First-principles data

[PBEsol + harmonic transition-state theory on rescaled r2SCAN geometries and vibrations] nickel monoaluminide (NiAl) (Pm-3m, no. 221), P interstitial migration, PH3 and H2 partial pressures of 1 bar each, dilute-solution approximation, compound formation neglected (remark: not checked against measurements): log10 of the permeability in atoms/(m s) (100 °C) = -29.6, log10 of the permeability in atoms/(m s) (400 °C) = -6.1, log10 of the permeability in atoms/(m s) (800 °C) = 4.9
[r2SCAN + harmonic transition-state theory] AuAl2 (Fm-3m), H migration by the interstitial mechanism, no tunneling, under 1 bar of H2, as if the solution stayed dilute and no compound formed (remark: not checked against measurements; rough, as the barrier is comparable to kT): log10 of the permeability in atoms/(m s) (100 °C) = 4.6, log10 of the permeability in atoms/(m s) (400 °C) = 11.0, log10 of the permeability in atoms/(m s) (800 °C) = 14.0
[PBEsol + harmonic transition-state theory on rescaled r2SCAN geometries and vibrations] nickel monosilicide (NiSi) (Pnma, no. 62), Cl interstitial migration, Cl on the Si site with that atom kicked out in the ground state, along the fastest diffusion direction, [010], at 1 bar Cl2, assuming a dilute solution and no compound formation (remark: not checked against measurements; the small cell strains the interstitial, raising its energy; the small cell strains the saddle, raising its energy; one saddle of the network is mostly a move of host atoms, with an assumed prefactor; an unconverged hop may be higher; a lower path may have been missed; reaching this path from the most stable site may cost more): log10 of the permeability in atoms/(m s) (100 °C) = -62.9, log10 of the permeability in atoms/(m s) (400 °C) = -27.1, log10 of the permeability in atoms/(m s) (800 °C) = -10.4
[RPBE + harmonic transition-state theory on rescaled r2SCAN geometries and vibrations] platinum dialuminide (PtAl2) (Fm-3m, no. 225), C interstitial migration, CH4 and H2 partial pressures of 1 bar each, dilute-solution approximation, compound formation neglected (remark: not checked against measurements; a lower, broken-up form of the interstitial isn't counted): log10 of the permeability in atoms/(m s) (100 °C) = -33.8, log10 of the permeability in atoms/(m s) (400 °C) = -6.3, log10 of the permeability in atoms/(m s) (800 °C) = 6.7
[r2SCAN+rVV10 + harmonic transition-state theory on rescaled r2SCAN geometries and vibrations] molybdenum (Mo) (Im-3m, no. 229), S interstitial migration, H2S and H2 partial pressures of 1 bar each, dilute-solution approximation, compound formation neglected (remark: not checked against measurements; the barrier differs much at the rougher settings that chose the path): log10 of the permeability in atoms/(m s) (100 °C) = -39.3, log10 of the permeability in atoms/(m s) (400 °C) = -13.3, log10 of the permeability in atoms/(m s) (800 °C) = -1.2
[r2SCAN + harmonic transition-state theory] rhodium (Rh) (Fm-3m, no. 225), P interstitial migration, PH3 and H2 partial pressures of 1 bar each, dilute-solution approximation, compound formation neglected (remark: not checked against measurements; the small cell strains the saddle, raising its energy): log10 of the permeability in atoms/(m s) (100 °C) = -14.7, log10 of the permeability in atoms/(m s) (400 °C) = 2.1, log10 of the permeability in atoms/(m s) (800 °C) = 10.1
[PBEsol + harmonic transition-state theory on rescaled r2SCAN geometries and vibrations] tungsten (W) (Im-3m, no. 229), O interstitial migration, H2O and H2 partial pressures of 1 bar each, dilute-solution approximation, compound formation neglected (remark: the same calculation in r2SCAN missed its lab check on diffusivities): log10 of the permeability in atoms/(m s) (100 °C) = -24.1, log10 of the permeability in atoms/(m s) (400 °C) = -4.3, log10 of the permeability in atoms/(m s) (800 °C) = 5.0
[r2SCAN+rVV10 + harmonic transition-state theory on rescaled r2SCAN geometries and vibrations] iridium (Ir) (Fm-3m, no. 225), O interstitial migration, H2O and H2 partial pressures of 1 bar each, dilute-solution approximation, compound formation neglected (remark: the same calculation in r2SCAN missed its lab check on diffusivities): log10 of the permeability in atoms/(m s) (100 °C) = -74.8, log10 of the permeability in atoms/(m s) (400 °C) = -32.3, log10 of the permeability in atoms/(m s) (800 °C) = -12.5
[r2SCAN+rVV10 + harmonic transition-state theory on rescaled r2SCAN geometries and vibrations] scandium trialuminide (Al3Sc) (Pm-3m, no. 221), P interstitial migration, at 1 bar P2, assuming a dilute solution and no compound formation (remark: not checked against measurements): log10 of the permeability in atoms/(m s) (100 °C) = -18.6, log10 of the permeability in atoms/(m s) (400 °C) = -2.3, log10 of the permeability in atoms/(m s) (800 °C) = 5.2
[RPBE + harmonic transition-state theory on rescaled r2SCAN geometries and vibrations] V (Im-3m), O migration by the interstitial mechanism, under 1 bar of O2, as if the solution stayed dilute and no compound formed (remark: the same calculation in r2SCAN missed its lab check on diffusivities; run without spin, though r2SCAN would give the crystal moments; beyond the dilute limit, so only a formal value): log10 of the permeability in atoms/(m s) (100 °C) = 54.2, log10 of the permeability in atoms/(m s) (400 °C) = 37.9, log10 of the permeability in atoms/(m s) (800 °C) = 30.5
[r2SCAN+rVV10 + harmonic transition-state theory on rescaled r2SCAN geometries and vibrations] Pd2Si (P-62m), N migration by the interstitial mechanism, in the fastest direction, along [001], under 1 bar each of NH3 and H2, as if the solution stayed dilute and no compound formed (remark: not checked against measurements; one saddle of the network is mostly a move of host atoms, with an assumed prefactor): log10 of the permeability in atoms/(m s) (100 °C) = -26.2, log10 of the permeability in atoms/(m s) (400 °C) = -4.1, log10 of the permeability in atoms/(m s) (800 °C) = 6.3
[r2SCAN + harmonic transition-state theory] copper (Cu) (Fm-3m, no. 225), He interstitial migration, exposed to helium at 1 bar, assuming the solute remains dilute and no compound precipitates (remark: not checked against measurements; rough, as the barrier is comparable to kT): log10 of the permeability in atoms/(m s) (100 °C) = -41.1, log10 of the permeability in atoms/(m s) (400 °C) = -15.4, log10 of the permeability in atoms/(m s) (800 °C) = -3.4
[r2SCAN + harmonic transition-state theory] CuAl2 (I4/mcm), O migration by the interstitial mechanism, in the fastest direction, along [001], under 1 bar of O2, as if the solution stayed dilute and no compound formed (remark: not checked against measurements; beyond the dilute limit, so only a formal value): log10 of the permeability in atoms/(m s) (100 °C) = 53.3, log10 of the permeability in atoms/(m s) (400 °C) = 37.5, log10 of the permeability in atoms/(m s) (800 °C) = 30.2
[r2SCAN+rVV10 + harmonic transition-state theory on rescaled r2SCAN geometries and vibrations] AlSc (Pm-3m, no. 221), F interstitial migration, at 1 bar F2, assuming a dilute solution and no compound formation (remark: not checked against measurements; beyond the dilute limit, so only a formal value): log10 of the permeability in atoms/(m s) (100 °C) = 46.7, log10 of the permeability in atoms/(m s) (400 °C) = 34.1, log10 of the permeability in atoms/(m s) (800 °C) = 28.3
[PBEsol + harmonic transition-state theory on rescaled r2SCAN geometries and vibrations] TaC (Fm-3m), Cl migration by the interstitial mechanism, at rest Cl takes a site of C and pushes that atom out, under 1 bar of Cl2, as if the solution stayed dilute and no compound formed (remark: not checked against measurements; the small cell strains the interstitial, raising its energy; the small cell strains the saddle, raising its energy; a lower path may have been missed): log10 of the permeability in atoms/(m s) (100 °C) = -138.2, log10 of the permeability in atoms/(m s) (400 °C) = -68.8, log10 of the permeability in atoms/(m s) (800 °C) = -36.6
[PBEsol + harmonic transition-state theory on rescaled r2SCAN geometries and vibrations] titanium trialuminide (TiAl3) (I4/mmm, no. 139), Cl interstitial migration, direction of highest diffusivity, in the (001) plane, exposed to Cl2 at 1 bar, treated as a dilute solid solution with no compound precipitation (remark: not checked against measurements): log10 of the permeability in atoms/(m s) (100 °C) = -31.7, log10 of the permeability in atoms/(m s) (400 °C) = -9.8, log10 of the permeability in atoms/(m s) (800 °C) = 0.5